- Pd$_2$PtAl (space group P4/mmm): RPA@r2SCAN energy relative to the composition-weighted average of Pt$_3$Al and Pd$_3$Al in their Pm-3m forms -12.40 meV/atom
- Pd$_5$PtAl$_2$ (space group I4/mmm): EAM (force field) (remark: doubtful: the cell and its end members may not have kept one structure) energy relative to the composition-weighted average of Pt$_3$Al and Pd$_3$Al in their Pm-3m forms 20.89 meV/atom